DFT results

compound	case	method	final N_vac(As)	final N_vac(Ga)	final N_vac(In)	residual misplaced atom count (interstitial, shifted or anti-site)	number of same-species replacements	final PKA displacement [Å]
InGaAs2	recoiling Ga atom, CuAu-ordered zinc blende structure, bonded to 4 As, 144-atom cell at 0 K, kicked about 3° off [001], 55° from pointing at a bonded neighbour, on a line that passes 1.9 Å from the As atom 4.6 Å ahead, one trajectory after a recoil of 14.3 eV	r2SCAN molecular dynamics	0.00	1	0.00	1	1	5.7